Computed values

* polar orthorhombic (Pca21) Hf0.5Zr0.5O2 with Ga on 3.12% of the cation sites, Sc on 3.12% of the cation sites and compensating vacancies on 1.56% of the O sites, stress-free, one quasi-random Hf15Zr15GaScO63 cell, uniform polarization reversal with the polar and spacer layers swapping roles: HSE06 on r²SCAN+rVV10 geometries (remark: the band's highest image may be no saddle; another path to the same state is lower) calculated band gap (at the transition state) 5.12 eV